First-principles data

r2SCAN molecular dynamics predicts that the recoil ejection of TiH from the surface of initially clean TiN(100) surface with H added to a coverage of 11.2 × 10¹⁴ cm⁻² (kick along the outward normal to the group TiH as a whole, which has 4 Ti-N and 1 Ti-H bonds to the surface and whose Ti lies 2.67 Å below the highest atom, 0.71 nm² cell at 0 K) (remark: not checked against measurements) has an estimated final outward KE of escaped TiH following a recoil of 8.857 eV of 0.13 eV, an estimated final outward KE of escaped TiH following a recoil of 9.344 eV of 0.64 eV and an estimated final outward KE of escaped TiH following a recoil of 11.42 eV of 2.69 eV.